Simulation summary

r2SCAN predicts that an H atom (neighbours Ga at 1.82 Å (which has 3 O); nearest O at 2.50 and 2.68 Å; H at 0.884 Å) at an O vacancy holding two H (charge +1; as H2; the missing O was bonded to 2 In, 1 Ga and 1 Zn; nearest metals Zn at 2.2 Å, Ga at 2.3 Å, In at 2.6 Å, In at 2.6 Å and Ga at 3.2 Å) in low-density a-InGaZnO4 model with ρ = 4.75 g·cm⁻³ (remark: a learned potential made the glass; this form is never the stable one in HSE06) has a net s spin on the atom (in its PAW sphere) of 0.016 electrons.
r²SCAN ΔSCF on r²SCAN+rVV10 geometries predicts that a Cl atom (in Cl2Si; bonded to Si; one of 2 alike) of reacted SiCl2 (turned into Cl2HOSi (with OH from the slab, on Si)) on α-cristobalite SiO2(101) with 4.9 single silanols per nm² (coverage 0.61 per nm²) (remark: not checked against measurements; other products may be lower) has a core-level Cl 2p3/2 binding-energy shift (relative to Cl bonded to Si in gaseous SiCl2) of -0.57 eV, an initial-state part of the Cl 2p3/2 shift (relative to Cl bonded to Si in gaseous SiCl2) of 0.00 eV and a final-state (screening) part of the Cl 2p3/2 shift (relative to Cl bonded to Si in gaseous SiCl2) of -0.57 eV.